{"formula": "trigonal In2Ag2CaBa", "sg": "P-3m1", "xc": "DFT-r2SCAN", "R at λ = 450 nm [%]": 51, "R at λ = 550 nm [%]": 63, "R at λ = 633 nm [%]": 59, "R at λ = 650 nm [%]": 59}
{"formula": "monoclinic TlRb2TeS", "sg": "P21/m", "xc": "r2SCAN+rVV10", "R at λ = 450 nm [%]": 21, "R at λ = 550 nm [%]": 17, "R at λ = 633 nm [%]": 15, "R at λ = 650 nm [%]": 16}
{"formula": "hexagonal PdLaAs", "sg": "P-6m2", "xc": "DFT-r2SCAN", "R at λ = 450 nm [%]": 45, "R at λ = 550 nm [%]": 44, "R at λ = 633 nm [%]": 54, "R at λ = 650 nm [%]": 54}
{"formula": "hexagonal copper(II) sulfide", "sg": "P63mc", "xc": "DFT-r2SCAN", "R at λ = 450 nm [%]": 17, "R at λ = 550 nm [%]": 75, "R at λ = 633 nm [%]": 86, "R at λ = 650 nm [%]": 87}
{"formula": "La2Pt4AuGe3", "sg": "P-4m2", "xc": "DFT-r2SCAN", "R at λ = 450 nm [%]": 44, "R at λ = 550 nm [%]": 45, "R at λ = 633 nm [%]": 47, "R at λ = 650 nm [%]": 51}
{"formula": "orthorhombic CuHo2Ge6", "sg": "Amm2", "xc": "DFT-r2SCAN", "R at λ = 450 nm [%]": 60, "R at λ = 550 nm [%]": 63, "R at λ = 633 nm [%]": 63, "R at λ = 650 nm [%]": 64}
{"formula": "monoclinic NiCoGd3", "sg": "C2/m", "xc": "DFT-r2SCAN", "R at λ = 450 nm [%]": 50, "R at λ = 550 nm [%]": 53, "R at λ = 633 nm [%]": 54, "R at λ = 650 nm [%]": 54}
{"formula": "Sc3Pd12Ga", "sg": "P4/mmm", "xc": "DFT-r2SCAN", "R at λ = 450 nm [%]": 68, "R at λ = 550 nm [%]": 59, "R at λ = 633 nm [%]": 53, "R at λ = 650 nm [%]": 52}
{"formula": "Sc2PtAl3", "sg": "R-3m", "xc": "DFT-r2SCAN", "R at λ = 450 nm [%]": 46, "R at λ = 550 nm [%]": 57, "R at λ = 633 nm [%]": 60, "R at λ = 650 nm [%]": 59}
{"formula": "tetragonal VSc3O", "sg": "P4/mmm", "xc": "DFT-r2SCAN", "R at λ = 450 nm [%]": 45, "R at λ = 550 nm [%]": 47, "R at λ = 633 nm [%]": 47, "R at λ = 650 nm [%]": 49}
{"formula": "orthorhombic In2PdBa", "sg": "Cmcm", "xc": "DFT-r2SCAN", "R at λ = 450 nm [%]": 49, "R at λ = 550 nm [%]": 50, "R at λ = 633 nm [%]": 52, "R at λ = 650 nm [%]": 52}
{"formula": "tetragonal AlZn6", "sg": "P4/nbm", "xc": "DFT-r2SCAN", "R at λ = 450 nm [%]": 90, "R at λ = 550 nm [%]": 89, "R at λ = 633 nm [%]": 88, "R at λ = 650 nm [%]": 88}